HSE06 on r2SCAN geometries predicts that an O atom (bonded to 3 In and 1 Zn at 1.88 to 2.49 Å) in amorphous InGaZnO4 quenched at 270 K/ps (defect-free, melt-quenched sample 4) (remark: such values missed their lab check; a learned potential made the glass) has a ¹⁷O quadrupolar coupling constant C_Q of -2.32 MHz.